[r2SCAN, from the Fermi surface] CrB-type ScGa: ⟨ħω_p⟩ = 3.52 eV
[r2SCAN, from the Fermi surface] Ba4AlSi3 [No. 25]: ⟨ħω_p⟩ = 1.69 eV
[r2SCAN+rVV10, from the Fermi surface] CdTl [P4/nmm]: ⟨ħω_p⟩ = 7.66 eV
[r2SCAN, from the Fermi surface] CaNi2Si [No. 194]: ⟨ħω_p⟩ = 5.36 eV
[r2SCAN, from the Fermi surface] LaRh3Zn2 [No. 191]: ⟨ħω_p⟩ = 4.27 eV
[r2SCAN, from the Fermi surface] PdPtTe3 [No. 166]: ⟨ħω_p⟩ = 3.62 eV
[r2SCAN, from the Fermi surface] T2-molybdenum borosilicide: ⟨ħω_p⟩ = 4.67 eV
[r2SCAN, from the Fermi surface] CaAg4Al8 [No. 139]: ⟨ħω_p⟩ = 4.60 eV